Computed values

Calculations on RhCu₂Al (F-43m) with MACE-MPA-0 (machine-learned potential) yield a formation energy of -0.4 eV per atom.
With WC, we obtain for Y₂LuCd₃ (P-3m1) (remark: doubtful: it includes the strain energy of another functional's geometry) a formation energy of -0.4 eV per atom.
With rev-vdW-DF2, we obtain for K₂NaI₃ (Immm) (remark: doubtful: it includes the strain energy of another functional's geometry) a formation energy of -1.7 eV per atom.
With r²SCAN, we obtain for BeZn₂Se₃ (Imm2) a formation energy of -0.9 eV per atom.
Calculations on Sr₂Ca₂Mg₂Sb₂AsP (Cm) with r2SCAN+D3(BJ) yield a formation energy of -1.2 eV per atom.
With vdW-DF3-opt2, we obtain for TaRe (Pm-3m) a formation energy of -0.4 eV per atom.
Calculations on Sc5Y3N8 (P4mm) with SG4 yield a formation energy of -1.8 eV per atom.
With r²SCAN, we obtain for Ba₂GaTe₄ (P2₁/m) a formation energy of -1.4 eV per atom.
Calculations on Mg₂YRu₂ (I4/mmm) with GGA-PBEsol yield a formation energy of 0.2 eV per atom.
With optB88-vdW, we obtain for TiRu₂IrAl₂ (Cmmm) (remark: doubtful: it includes the strain energy of another functional's geometry) a formation energy of -0.8 eV per atom.
Calculations on BiSeCl (P2₁/m) with DFT-LDA yield a formation energy of -0.8 eV per atom.
Calculations on Hf₂TaIrO₈ (Cmm2) with GGA-PBEsol yield a formation energy of -2.7 eV per atom.